Calculated properties

Calculations on a neutral Li vacancy in chalcopyrite LiInTe2 (I-42d) (32-atom cell, from the pure elements) with DFT-r2SCAN yield an E_form of 3.0 eV. With PBE+D3(BJ), we obtain for a neutral S vacancy (next to 3 Mo) in TiMoS4 (P-6m2) (24-atom cell) a mean outward NN displacement Δr around the defect of -0.016 Å and a greatest distance moved by any host atom of 0.078 Å. With r2SCAN+D3(BJ), we obtain for BiSbTe3 (P21/m) a formation energy of -0.2 eV per atom. With PBE+D3(BJ), we obtain for ordered Ta0.5Nb0.5VSe5 (Cm, monoclinic) a theoretical density of 5.068 g/cm^3, an average nearest-neighbor distance of 2.314 Å, an a of 12.77 Å, a unit cell dimension b of 7.496 Å, a lattice parameter c of 8.452 Å and a conventional unit cell angle β of 109.3 °.